DFT results

Task: estimate the r2SCAN-L result for tetragonal Fe₄S₂TeSe (P4mm, No. 99) (remark: doubtful: it includes the strain energy of another functional's geometry).
Answer: mixing energy relative to Fe₂SSe and Fe₂STe in the P4mm structure -0.571 meV per atom